Within r2SCAN+rVV10, Pnma LaYO3(100) with a P-6m2 WC(10-10) overlayer is found to have a minimum distance across the interface d_min of 1.44 Å and an interface dipole potential of 2.34 eV.
P6_322 SrTa4O11(11-20) with a Cmcm YSi(001) overlayer was studied in r2SCAN+rVV10, where its minimum distance across the interface d_min equals 1.75 Å.
Within r2SCAN+rVV10, F-43m CdS(110) with a P6/mmm VB2(10-11) overlayer is found to have a minimum distance across the interface d_min of 1.87 Å and an interface dipole potential of 0.498 eV.
Within r2SCAN+rVV10, Pbcn MgNb2O6(010) with a Pm-3m Ni3Si(110) overlayer is found to have a minimum distance across the interface d_min of 1.85 Å and an interface dipole potential of -0.345 eV.
Pa-3 FeS2(100) with an Im-3m W(111) overlayer was studied in r2SCAN+rVV10, where its minimum distance across the interface d_min equals 2.22 Å and its interface dipole potential equals -0.358 eV.
Within r2SCAN+rVV10, P6_3/mmc Na3As(0001) with a P6/mmm YB2(10-11) overlayer is found to have a minimum distance across the interface d_min of 2.24 Å and an interface dipole potential of 1.56 eV.
P-62m TaN(11-20) with a P6/mmm TaB2(10-11) overlayer was studied in r2SCAN+rVV10, where its minimum distance across the interface d_min equals 1.51 Å.
I-42d CuInTe2(110) with a Pnma Ni2Si(001) overlayer was studied in r2SCAN+rVV10, where its minimum distance across the interface d_min equals 2.30 Å and its interface dipole potential equals 0.138 eV.
Fm-3m Cu(111) with a Cmmm Ta5B6(010) overlayer, fit 4 was studied in r2SCAN+rVV10, where its minimum distance across the interface d_min equals 2.02 Å.
Within r2SCAN+rVV10, Amm2 BaTiO3(010) with a P-3m1 Ta2C(01-11) overlayer is found to have a minimum distance across the interface d_min of 2.06 Å and an interface dipole potential of 0.993 eV.
Cmcm BaPdS2(110) with a Fm-3m Ag(110) overlayer was studied in r2SCAN+rVV10, where its minimum distance across the interface d_min equals 2.44 Å and its interface dipole potential equals 1.24 eV.
Pnma SrCO3(101) on P3221 SiO2(10-10) was studied in r2SCAN+rVV10, where its minimum distance across the interface d_min equals 1.69 Å.
P6_3/mmc Al5C3N(0001) with a Pm-3n V3Si(111) overlayer was studied in r2SCAN+rVV10, where its minimum distance across the interface d_min equals 1.90 Å and its interface dipole potential equals 1.19 eV.
Pm-3n Nb3Au(100) on Fm-3m PbTe(100) was studied in r2SCAN+rVV10, where its minimum distance across the interface d_min equals 2.77 Å and its interface dipole potential equals 0.429 eV.
Within r2SCAN+rVV10, P4/mbm Mo3B2(100) on C2/c BiO2(11-1) is found to have a minimum distance across the interface d_min of 1.74 Å and an interface dipole potential of -1.29 eV.
Within r2SCAN+rVV10, I-42m Cu2ZnGeS4(110) with a Pm-3m TiTc(110) overlayer is found to have a minimum distance across the interface d_min of 2.28 Å and an interface dipole potential of -0.791 eV.